{"formula": "monoclinic Zn₆CuRuSr₂", "sg": "C2/m", "xc": "r2SCAN meta-GGA", "energy of formation [eV/atom]": -0.2}